α-cristobalite SiO2(101) slab with 4.9 single Si–OH groups per square nanometer of surface, reaction Al-O-H* + GaMe3 → Al-O-GaMe2* + CH4 (next cycle's ligand exchange; following O-H* + AlMe3 → O-AlMe2* + CH4 and then O-AlMe2* + H2O → O-AlMe(OH)* + CH4 and then O-AlMe(OH)* + H2O → O-Al(OH)2* + CH4; the grafted Al is bonded to one O and one OH of the surface), periodic cell with a 1.63 nm² cross section; transition-state theory on HSE06-D3(BJ)//r2SCAN+rVV10 (remark: r2SCAN+rVV10 missed its lab check on barriers; the reference surface relaxed to a lower form; the starting fragment isn't quite the equation's); log10 of the barrier-crossing rate in s⁻¹ per vacant site from the gas phase at 400 °C and 1 Torr: 4.2; log10 of the first-order rate constant in s⁻¹ for barrier crossing from the adsorbed state at 100 °C: 7.0; log10 of the first-order rate constant in s⁻¹ for barrier crossing from the adsorbed state at 200 °C: 8.4; log10 of the first-order rate constant in s⁻¹ for barrier crossing from the adsorbed state at 300 °C: 9.3; log10 of the first-order rate constant in s⁻¹ for barrier crossing from the adsorbed state at 400 °C: 10.0
H-covered Ge(111) with one adatom bound to each topmost Ge, etch step (*Ge)3Ge(NH2) + H2O(g) → (*Ge)2Ge(NH2)(OH) + *GeH (H2O breaking the Ge-Ge back bond), periodic slab with a lateral area of 1.25 nm²; transition-state theory on rev-vdW-DF2//r2SCAN+rVV10 (remark: r2SCAN+rVV10 missed its lab check on barriers); log₁₀ of the barrier-crossing rate (s⁻¹ per free site) from the gas phase at 25 °C and 1 Torr: -27.0; log₁₀ of the barrier-crossing rate (s⁻¹ per free site) from the gas phase at 250 °C and 1 Torr: -14.7; log₁₀ of the barrier-crossing rate (s⁻¹ per free site) from the gas phase at 600 °C and 1 Torr: -8.0; base-10 logarithm of the first-order rate constant in s⁻¹ for reaction of the adsorbed reactant at 25 °C: -22.7; base-10 logarithm of the first-order rate constant in s⁻¹ for reaction of the adsorbed reactant at 250 °C: -8.6; base-10 logarithm of the first-order rate constant in s⁻¹ for reaction of the adsorbed reactant at 600 °C: -1.0